Computed values

Calculations on TiZr2Pb3O9 in Cm, No. 8 with r2SCAN shifted to the HSE06 gap yield a refractive index at 589 nm (at 39° from c) of 2.38, a refractive index at 589 nm (along b) of 2.42 and a refractive index at 589 nm (at 40° from a) of 2.43.
With r2SCAN shifted to the HSE06 gap, we obtain for RhAgF6 in P21/c, No. 14 a refractive index at 589 nm (along b) of 1.09, a refractive index at 589 nm (along a) of 1.18 and a refractive index at 589 nm (perpendicular to the ab plane) of 2.14.
Calculations on GaKGeSe3 in Cmcm, No. 63 with r2SCAN+rVV10 shifted to the HSE06 gap yield a refractive index at 589 nm (along a) of 3.20, a refractive index at 589 nm (along b) of 2.83 and a refractive index at 589 nm (along c) of 2.90.
With r2SCAN+rVV10 shifted to the HSE06 gap, we obtain for copper(II) metasilicate in Pmma, No. 51 a refractive index at 589 nm (along a) of 1.70, a refractive index at 589 nm (along b) of 1.81 and a refractive index at 589 nm (along c) of 1.71.
With r2SCAN+rVV10 shifted to the HSE06 gap, we obtain for CeBaK2S4 in Imma, No. 74 a refractive index at 589 nm (along a) of 2.60, a refractive index at 589 nm (along b) of 2.29 and a refractive index at 589 nm (along c) of 2.62.
With r2SCAN shifted to the HSE06 gap, we obtain for Ni4TiZr2Sb4 in I-42m, No. 121 a refractive index at 589 nm (across c) of 4.68 and a refractive index at 589 nm (along c) of 4.59.
Calculations on Ga3K in I-4m2, No. 119 with r2SCAN shifted to the HSE06 gap yield a refractive index at 589 nm (across c) of 4.51 and a refractive index at 589 nm (along c) of 6.51.
Calculations on C17H10ClN3O2 in P-1 with r2SCAN+rVV10 shifted to the HSE06 gap yield a refractive index at 589 nm (at 24° from b) of 1.58, a refractive index at 589 nm (at 28° from a) of 2.02 and a refractive index at 589 nm (at 28° from c) of 2.53.